Simulation summary

* germyl chloride (Cmc21): rev-vdW-DF2 lattice energy 42.6 kJ mol⁻¹